DFT results

PBEsol ΔSCF on HSE06 geometries predicts that a Hf atom (bonded to 1 H at 1.90 Å and 7 O at 2.00 to 2.73 Å; bonded to the added H; 1.1 Å into the amorphous HfO2 from the interface) at interstitial H (charge -1; 0.2 Å into the amorphous HfO2 from the interface) in a stack of HfO2 on Al2O3 (both amorphous) (remark: atoms' shifts narrowly missed their lab check; one small model of the interface; includes a wider rearrangement of the stack; the frozen core made Hf's shifts 21% too large in test molecules) has a Hf 4f binding energy shift relative to the average inside the defect-free amorphous HfO2 of -0.19 eV, a Hf 4f initial-state shift with respect to the average binding energy in the interior of the amorphous HfO2 without the defect of -0.22 eV and a core-hole screening part of the hafnium 4f XPS peak shift from the mean position inside the defect-free amorphous HfO2 layer of 0.03 eV.

r2SCAN ΔSCF on HSE06 geometries gives a Hf atom (bonded to 5 O at 1.93 to 2.19 Å and 1 H at 2.32 Å; bonded to the added H; 1.4 Å into the amorphous HfO2 from the interface) at an O vacancy with added H (charge +1; at the interface) in a stack of HfO2 on SiO2 (both amorphous) (remark: atoms' shifts narrowly missed their lab check; one small model of the interface; the frozen core made Hf's shifts 21% too large in test molecules) a Hf 4f binding energy shift relative to the average inside the defect-free amorphous HfO2 of 0.25 eV.

PBEsol ΔSCF on r2SCAN geometries gives the La_Zr-V_O complex in HfO4Zr (Pc) (polar orthorhombic phase, Hf and Zr in alternate (001) planes, charge -1, on the O site with 2 Zr at 2.04 to 2.16 Å and 1 Hf at 2.13 Å, atom: Hf with 6 O at 2.05 to 2.26 Å, 2.2 Å from the defect) (remark: such values missed their lab check, which had only other elements; the frozen core may make Hf's shifts 10 to 20% too large) a ΔBE(Hf 4f) vs. defect-free bulk of -0.88 eV.

HSE06 ΔSCF on r2SCAN geometries gives F on O's site next to Sr on Hf's site in monoclinic HfO2 (P21/c) (charge -1, on the O site with 3 Hf at 2.04 to 2.14 Å, atom: Hf with 6 O at 2.04 to 2.22 Å and 1 F at 2.07 Å, 2.1 Å from the defect) (remark: such values missed their lab check, which had only other elements; the frozen core may make Hf's shifts 10 to 20% too large) a ΔBE(Hf 4f) vs. defect-free bulk of 0.12 eV.

PBEsol ΔSCF on r2SCAN geometries predicts that a Hf atom (bonded to 5 O at 2.03 to 2.12 Å and 2 Pt at 2.95 to 3.15 Å; 4.2 Å from the defect's centre; 2.7 Å into the amorphous HfO2 from the electrode's outer plane) at H on O's site (1.9 Å into the amorphous HfO2 from the electrode's outer plane) in a stack of amorphous HfO2 MIM capacitor with Pt(111) electrodes (remark: atoms' shifts narrowly missed their lab check; one small model of the interface; the stack has a lower, rebuilt form; includes a wider rearrangement of the stack; atoms move off their sites; the shift's zero is unsure by a few tenths of an eV; the frozen core made Hf's shifts 21% too large in test molecules) has a ΔE_B(Hf 4f) relative to the mean E_B 3 to 5.5 Å from the metal in amorphous HfO2 without the defect of -0.33 eV, a Hf 4f binding energy shift due to initial-state effects, taking as reference the mean line 3 to 5.5 Å from the metal in the defect-free amorphous HfO2 layer of 0.03 eV and a final-state contribution to the Hf 4f core-level shift relative to the average line 3 to 5.5 Å from the metal in defect-free amorphous HfO2 of -0.36 eV.

r2SCAN ΔSCF gives a Hf atom (bonded to 6 O at 2.03 to 2.29 Å and 1 Al at 3.33 Å; 4.0 Å from the defect's centre; 2.8 Å into the amorphous HfO2 from the electrode's outer plane) at C on O's site (0.4 Å outside the electrode's outer plane) in a stack of metal-insulator-metal stack (amorphous HfO2, Ti3AlC(001) electrodes) (remark: atoms' shifts narrowly missed their lab check; one small model of the interface; includes a wider rearrangement of the stack; atoms move off their sites; the stack's own moments are left out; without the defect, a final state screened by an electron from the metal, up to 1 eV under the poorly screened one; a final state screened by an electron from the metal, up to 1 eV under the poorly screened one; the frozen core made Hf's shifts 21% too large in test molecules) a XPS binding-energy shift of Hf 4f from the same atom's defect-free value of -0.54 eV.

PBEsol ΔSCF on HSE06 geometries gives a Hf atom (bonded to 6 O at 1.91 to 2.41 Å; 4.2 Å from the defect's centre; 4.1 Å into the amorphous HfO2 from the interface) at an O vacancy with added H (charge +3; 5.1 Å into the amorphous HfO2 from the interface) in a stack of amorphous HfO2 on amorphous InGaZn4O7 (remark: atoms' shifts narrowly missed their lab check; one small model of the interface; includes a wider rearrangement of the stack; atoms move off their sites; the passivant doesn't stay bonded at the defect; the defect has rebonded away from its first site; the frozen core made Hf's shifts 21% too large in test molecules) a Hf 4f binding energy shift relative to the average inside the defect-free amorphous HfO2 of 0.33 eV, a Hf 4f initial-state shift with respect to the average binding energy in the interior of the amorphous HfO2 without the defect of 0.31 eV and a core-hole screening part of the hafnium 4f XPS peak shift from the mean position inside the defect-free amorphous HfO2 layer of 0.02 eV.

HSE06 ΔSCF on r2SCAN geometries gives the Hf_Y-O_i complex in cubic O3Y2 (charge -1, on the Y site with 6 O at 2.25 to 2.33 Å, atom: Hf with 7 O at 2.06 to 2.45 Å, part of the defect) (remark: such values missed their lab check, which had only other elements; the frozen core may make Hf's shifts 10 to 20% too large) a Hf 4f XPS chemical shift vs. Hf on the Y site (q = +1) of -0.62 eV.

HSE06 ΔSCF gives a Hf atom (bonded to 7 O at 2.07 to 2.25 Å; 5.8 Å from the defect's centre; 3.7 Å into the orthorhombic Hf0.5Zr0.5O2 from the interface) at interstitial H (charge +1; 3.9 Å into the orthorhombic Hf0.5Zr0.5O2 from the interface) in a stack of orthorhombic Hf0.5Zr0.5O2(100)/amorphous SiO2 stack (remark: atoms' shifts narrowly missed their lab check; one small model of the interface; the alloy is an ordered stand-in; the frozen core made Hf's shifts 21% too large in test molecules) a XPS binding-energy shift of Hf 4f from the same atom's defect-free value of 0.12 eV.

PBEsol ΔSCF on HSE06 geometries gives a Hf atom (bonded to 6 O at 2.03 to 2.19 Å; 3.4 Å from the defect's centre; 0.1 Å into the amorphous InGaZnO4 from the interface) at an O vacancy with added H (charge +3; 2.7 Å into the amorphous HfO2 from the interface) in a stack of HfO2 on InGaZnO4 (both amorphous) (remark: atoms' shifts narrowly missed their lab check; one small model of the interface; includes a wider rearrangement of the stack; atoms move off their sites; the passivant doesn't stay bonded at the defect; the frozen core made Hf's shifts 21% too large in test molecules) a XPS binding-energy shift of Hf 4f from the same atom's defect-free value of 0.33 eV, an initial-state Hf 4f binding energy shift relative to the same atom in the defect-free structure of 0.25 eV and a Hf 4f chemical shift due to final-state effects, relative to the same atom in the defect-free system of 0.08 eV.

PBEsol ΔSCF on HSE06 geometries predicts that a Hf atom (bonded to 6 O at 2.02 to 2.47 Å and 1 H at 2.33 Å; bonded to the added H; 4.5 Å into the amorphous HfO2 from the interface) at interstitial H (charge +1; 5.6 Å into the amorphous HfO2 from the interface) in a stack of HfO2 on In3GaZn2O8 (both amorphous) (remark: atoms' shifts narrowly missed their lab check; one small model of the interface; the frozen core made Hf's shifts 21% too large in test molecules) has a XPS binding-energy shift of Hf 4f from the same atom's defect-free value of 0.43 eV, an initial-state Hf 4f binding energy shift relative to the same atom in the defect-free structure of 0.44 eV and a Hf 4f chemical shift due to final-state effects, relative to the same atom in the defect-free system of -0.01 eV.

HSE06 ΔSCF on HSE06+D3(BJ) geometries predicts that a Hf atom (bonded to 6 O at 1.97 to 2.25 Å and 1 F at 2.13 Å; bonded to the added F; 2.3 Å into the amorphous HfO2 from the interface) at an O dangling bond (backed by two Hf) with F in place of the O (charge 0; 1.4 Å into the amorphous HfO2 from the interface) in a stack of HfO2 (amorphous) on WSe2 (monolayer) (remark: atoms' shifts narrowly missed their lab check; one small model of the interface; the frozen core made Hf's shifts 21% too large in test molecules) has a XPS binding-energy shift of Hf 4f from the same atom's defect-free value of 0.15 eV.

r2SCAN ΔSCF on HSE06 geometries gives a Hf atom (bonded to 1 H at 1.84 Å and 5 O at 1.92 to 2.30 Å; bonded to the added H; 2.0 Å into the amorphous HfO2 from the SiO2/HfO2 interface nearest the channel's lower face) at interstitial H (charge -1; 0.3 Å into the amorphous HfO2 from the SiO2/HfO2 interface nearest the channel's lower face) in a stack of HfO2/SiO2 gate stack on Si(110) (remark: atoms' shifts narrowly missed their lab check; one small model of the interface; without the defect, a final state kept from drawing electrons into an empty level; a final state kept from drawing electrons into an empty level; the frozen core made Hf's shifts 21% too large in test molecules) a XPS binding-energy shift of Hf 4f from the same atom's defect-free value of -0.98 eV.

r2SCAN ΔSCF predicts that Hf on La's site next to interstitial O in hexagonal La2O3 (P-3m1) (charge +1, on the O site with 6 La at 2.73 Å, atom: Hf with 6 O at 2.06 to 2.24 Å, part of the defect) (remark: such values missed their lab check, which had only other elements; the frozen core may make Hf's shifts 10 to 20% too large) has a Hf 4f XPS chemical shift vs. Hf on the La site (q = +1) of 0.08 eV, an initial-state component of the Hf 4f XPS chemical shift, referenced to hafnium substituting for lanthanum in the +1 charge state of 0.10 eV and a core-hole screening contribution to the Hf 4f binding-energy shift with respect to substitutional Hf_La with charge +1 of -0.02 eV.

r2SCAN ΔSCF on HSE06+D3(BJ) geometries predicts that a Hf atom (bonded to 6 O at 1.95 to 2.69 Å; 2.5 Å from the defect's centre; 2.5 Å into the amorphous HfO2 from the interface) at an O vacancy (charge +2; 1.1 Å into the amorphous HfO2 from the interface) in a stack of HfO2 (amorphous) on MoS2 (monolayer) (remark: atoms' shifts narrowly missed their lab check; one small model of the interface; the defect has rebonded away from its first site; the frozen core made Hf's shifts 21% too large in test molecules) has a XPS binding-energy shift of Hf 4f from the same atom's defect-free value of 0.89 eV.